Calculated properties

crystal; case; functional; remark; result
H-terminated Si(111) (one H per surface Si atom); etch step (*Si)SiH2F + HF(g) + H2O(g) → *SiH + H2O(g) + SiH2F2(g) (HF breaking the last Si-Si back bond, with H2O as the proton's relay), 1.15 nm² cell; RPBE//r2SCAN+rVV10; r2SCAN+rVV10 missed its lab check on barriers; "forward barrier from the adsorbed state 1.19 eV; transition-state energy relative to the separated reactants 0.90 eV; backward activation energy Ea,b (adsorbed products as reference) 2.10 eV"
SiOCH, modeled as methylated amorphous SiO2 with 2.8 Si-CH3 and 1.4 OH per nm²; reaction HCOOH → CH2O2(CH3)* (in which the surface's Si-C bond parts, with what it took from the surface in brackets), 1.45 nm² cell; ωB97M-V//r2SCAN+rVV10; "r2SCAN+rVV10 missed its lab check on barriers; one patch of a glass that a learned potential made; the slab may have a lower form"; "activation energy Ea referenced to the adsorbed state 3.23 eV; transition-state energy relative to the separated reactants 2.46 eV"
Cl-terminated Si(001)-(2×1); "reaction SiH4(g) + Cl* → H* + SiH3Cl(g) (exchange with a surface group; the two bonds swap partners) at a surface Ge atom next to Ge, 2.36 nm² cell"; ωB97M-V//r2SCAN+rVV10; "not checked against measurements; a higher saddle may lie on the way; other bonds change too; the saddle covers only a later part of the step"; "Ea (relative to the adsorbed state) 1.36 eV; transition-state energy relative to the separated reactants 1.21 eV; energy barrier of the reverse surface reaction, from adsorbed products 1.53 eV"
TiN(111) surface with a full O monolayer at bulk-continuation N sites, one in three O present as O-H; reaction O-H* + Ru(EtCp)(NC4H4) → O-Ru(NC4H4)* + EtCpH (Ru(EtCp)(NC4H4) = (ethylcyclopentadienyl)(pyrrolyl)ruthenium), 0.93 nm² cell; r2SCAN+rVV10; "this method missed its lab check on barriers; the path was followed in a higher electronic state"; "activation energy Ea referenced to the adsorbed state 2.44 eV; transition-state energy relative to the separated reactants 1.09 eV"
amorphous Si3N4 with 4.3 NH2 and 4.3 NH per nm²; etch step (*N)3SiF + HF(g) + H2O(g) → (*N)2SiF2 + *NH + H2O(g) (HF breaking the Si-N back bond, with H2O as the proton's relay), at a site where one Si atom starts bonded to F at 1.59, N at 1.73, N at 1.76, N at 1.78 Å, 1.16 nm² cell; RPBE//r2SCAN+rVV10; "r2SCAN+rVV10 missed its lab check on barriers; its edge-sharing tetrahedra may be unusually reactive; one patch of a glass that a learned potential made; one site of one small amorphous model; the surface is metastable, as it has a lower form"; "activation energy Ea, referenced to the adsorbed state 1.32 eV; transition-state energy relative to the separated reactants 0.48 eV"